Simulation summary

barium nitride (Ba₃N) [P6₃/mcm], (10-10) surface | r2SCAN+rVV10 | surface energy per unit area 0.27 J/m2
La7Pt3 [P63mc], (10-11) surface | r²SCAN | surface energy per unit area 0.91 J/m2
SbTeBr [Pnma], (100) surface | r2SCAN+D4 | surface energy per unit area 0.19 J/m2
(11-20) Ti₆O₁₂BN surface [P-6] | r²SCAN (remark: may be polar) | surface energy per unit area 1.05 J/m2
Mg2BiN [P63/mmc], (10-10) surface | r²SCAN | surface energy per unit area 0.76 J/m2
(010) Rb₂Cs₂Te₃S₃ surface [P1] | r2SCAN+rVV10 | surface energy per unit area 0.28 J/m2
(001) Bi₂DyO₄I surface [P4/mmm] | r²SCAN | surface energy per unit area 0.26 J/m2
Sr-Ag-Au compound SrAg₄Au [P-6m2], (21-30) surface | r²SCAN | surface energy per unit area 0.88 J/m2
Ta3O2 [P4/mmm], (100) surface | r²SCAN | surface energy per unit area 1.56 J/m2
copper zinc manganese sulfide (Cu₃ZnMnS₅) [R3m], (11-20) surface | r²SCAN | surface energy per unit area 0.55 J/m2
MgAu2O4 [C2221], (001) surface | r²SCAN | surface energy per unit area 1.23 J/m2
barium magnesium bismuth antimonide (Ba₂Mg₄Bi₃Sb) [P3m1], (01-11) surface | r²SCAN | surface energy per unit area 0.49 J/m2